First-principles data

formula & symmetry & system & functional & remark & result \\
\hline
(010)-oriented SnRuS surface & P2$_1$/c, #14 & terminated by SnS over Ru & DFT-r2SCAN & - & work function 4.55 eV \\
CaGa$_2$O$_4$ (monocalcium gallate) & Pna2$_1$, #33 & gallium vacancy (VGa), 4a (0.15, 0.24, 0.35), allowed μ$_i$ giving the lowest defect ΔH$_f$ & r2SCAN with HSE06 band edges & further charges may be stable & formation energy with Fermi level in mid gap 4.82 eV \\